Formula & Symmetry & Method & Bulk modulus [GPa] \\
\hline
NbTiS$_{4}$ & No. 164 & r²SCAN+rVV10 & 46 \\